| Formula | Case | Theory | Remark | Binding energy to a neighboring W vacancy (positive = attractive) [eV] |
|---|---|---|---|---|
| substitutional potassium on an tungsten site in a-W₂N | averaged over the different sites | RPBE on r2SCAN geometries | not checked against measurements; a learned potential made the glass; only 1 site gave a value; sites were chosen for an easy hop of the host's atom | 1.59 |